DFT results

amorphous SiO2 with 4.1 F per nm², etch step (*O)2SiF2 + ClF3(g) → (*O)SiF3 + *OClF2 (ClF3 breaking the Si-O back bond), at the Si that starts bonded to F at 1.56, F at 1.58, O at 1.60 and O at 1.61 Å, whose 1.61 Å bond breaks, 1.45 nm² cell / transition-state theory on HSE06-D3(BJ)//r2SCAN+rVV10 (remark: r2SCAN+rVV10 missed its lab check on barriers; a lower path may exist; one patch of a glass that a learned potential made; one site of one small amorphous model; the surface is metastable, as it has a lower form) / log₁₀ of the barrier-crossing rate (s⁻¹ per free site) from the gas phase at 25 °C and 1 Torr -11.1 / log₁₀ of the barrier-crossing rate (s⁻¹ per free site) from the gas phase at 250 °C and 1 Torr -6.1 / log₁₀ of the barrier-crossing rate (s⁻¹ per free site) from the gas phase at 600 °C and 1 Torr -3.2 / log₁₀[k(25 °C)/s⁻¹] for reaction from the adsorbed complex -5.1 / log₁₀[k(250 °C)/s⁻¹] for reaction from the adsorbed complex 2.1 / log₁₀[k(600 °C)/s⁻¹] for reaction from the adsorbed complex 6.0